{"compound": "BiSr2I", "space_group": "R-3m", "method": "vdW-DF-cx", "directionally averaged hole effective mass (harmonic mean) [mₑ]": 0.368}
{"compound": "KZrO3", "space_group": "C2/m", "method": "r2SCAN-L", "remark": "doubtful", "directionally averaged hole effective mass (harmonic mean) [mₑ]": 3.590}
{"compound": "AgScSSe", "space_group": "Cm", "method": "DFT-LDA", "directionally averaged hole effective mass (harmonic mean) [mₑ]": 0.300}
{"compound": "CsRbTe", "space_group": "F-43m", "method": "DFT-LDA", "directionally averaged hole effective mass (harmonic mean) [mₑ]": 1.989}
{"compound": "Ag2MgGeO4", "space_group": "I-4", "method": "GGA-PBEsol", "remark": "doubtful: the gap is so narrow that the bands may be inverted", "directionally averaged hole effective mass (harmonic mean) [mₑ]": 2.542}
{"compound": "AlB3SbAs3", "space_group": "Cm", "method": "optB86b-vdW", "directionally averaged hole effective mass (harmonic mean) [mₑ]": 0.218}
{"compound": "ZrSnCl6", "space_group": "R-3", "method": "DFT-LDA", "remark": "doubtful", "directionally averaged hole effective mass (harmonic mean) [mₑ]": 1.416}
{"compound": "AlB3P2As2", "space_group": "Cmm2", "method": "r²SCAN", "directionally averaged hole effective mass (harmonic mean) [mₑ]": 0.268}
{"compound": "AgCaSI", "space_group": "R-3m", "method": "rVV10", "directionally averaged hole effective mass (harmonic mean) [mₑ]": 1.048, "GH [GPa]": 13.64, "Hill-averaged Young's modulus [GPa]": 35.59, "elastic modulus C11 [GPa]": 60.04, "elastic modulus C12 [GPa]": 23.82}
{"compound": "SrOF", "space_group": "C2/m", "method": "DFT-LDA", "remark": "doubtful", "directionally averaged hole effective mass (harmonic mean) [mₑ]": 6.728}
{"compound": "AuLaO3", "space_group": "P21/m", "method": "r²SCAN", "directionally averaged hole effective mass (harmonic mean) [mₑ]": 1.893}
{"compound": "CsO4I", "space_group": "F-43m", "method": "DFT-LDA", "remark": "doubtful", "directionally averaged hole effective mass (harmonic mean) [mₑ]": 1.756}
{"compound": "MgHgSeTe", "space_group": "P3m1", "method": "TASK", "directionally averaged hole effective mass (harmonic mean) [mₑ]": 0.264}
{"compound": "VSc3O4Cl4", "space_group": "Fmm2", "method": "rVV10", "remark": "doubtful", "directionally averaged hole effective mass (harmonic mean) [mₑ]": 8.348}
{"compound": "YHCl2", "space_group": "P63/mmc", "method": "rVV10", "directionally averaged hole effective mass (harmonic mean) [mₑ]": 1.524, "GH [GPa]": 19.76, "Hill-averaged Young's modulus [GPa]": 49.43, "elastic modulus C11 [GPa]": 110.9, "elastic modulus C12 [GPa]": 29.56}
{"compound": "aluminium monoxycarbide", "space_group": "P-4m2", "method": "GGA-PBEsol", "directionally averaged hole effective mass (harmonic mean) [mₑ]": 0.693, "GH [GPa]": 92.03, "Hill-averaged Young's modulus [GPa]": 230.7, "elastic modulus C11 [GPa]": 326.3, "elastic modulus C12 [GPa]": 79.60}
{"compound": "TaBiBa4O8", "space_group": "Cmmm", "method": "rev-vdW-DF2", "remark": "doubtful", "directionally averaged hole effective mass (harmonic mean) [mₑ]": 0.685}
{"compound": "Cu2ScLaO4", "space_group": "P-3m1", "method": "GGA-PBEsol", "remark": "doubtful: two programs disagree under PBEsol", "directionally averaged hole effective mass (harmonic mean) [mₑ]": 1.483}
{"compound": "Ge4S2SeTe", "space_group": "R3m", "method": "HSE", "remark": "doubtful: the gap is so narrow that the bands may be inverted", "directionally averaged hole effective mass (harmonic mean) [mₑ]": 0.032}
{"compound": "CuNa2CsO2", "space_group": "I4/mmm", "method": "r²SCAN", "remark": "doubtful", "directionally averaged hole effective mass (harmonic mean) [mₑ]": 2.926}
{"compound": "SnGe4SSe4", "space_group": "R3m", "method": "r²SCAN", "directionally averaged hole effective mass (harmonic mean) [mₑ]": 0.320}
{"compound": "KZn2BO3Br2", "space_group": "R32", "method": "r²SCAN", "directionally averaged hole effective mass (harmonic mean) [mₑ]": 2.084}
{"compound": "Cd2SnS2Te", "space_group": "P3m1", "method": "r²SCAN", "directionally averaged hole effective mass (harmonic mean) [mₑ]": 0.344}
{"compound": "InBiTe2", "space_group": "R3m", "method": "MN15-L", "remark": "doubtful", "directionally averaged hole effective mass (harmonic mean) [mₑ]": 0.299}